DFT results

At the transition-state theory on PBEsol with r2SCAN+rVV10's prefactor level, a single F adatom on W(110) (remark: the same calculation in r2SCAN+rVV10 missed its lab check on barriers; only a scale, as the barrier is under 3 kT) shows a site-to-site jump frequency per path along the second-easiest direction at 400 °C of 3.7e+11 s⁻¹.